We ran HSE06 hybrid DFT on ordered SrSe0.25Te0.75 (Cmmm) (+2.4% uniaxial strain along [100]) and found that its calculated smallest direct gap is 2.416 eV, its hole mass (harmonic mean over directions) is 0.395 m_e, its energy relative to the unstrained cell is 3.048 meV/atom and its uniaxial stress, positive in tension is 1.179 GPa.
We ran RS-DDH on S (P3_221) (+1.5% uniaxial strain along [0001]) and found that its calculated smallest direct gap is 3.737 eV.
We ran evGW@r²SCAN on Be2 Pb1 Se4 Zn1 (Pm) and found that its calculated smallest direct gap is 2.114 eV.
We ran r²SCAN50 on Ag2 Cl6 K1 P1 (R3) (+1% biaxial strain in the (0001) plane) and found that its calculated smallest direct gap is 6.837 eV.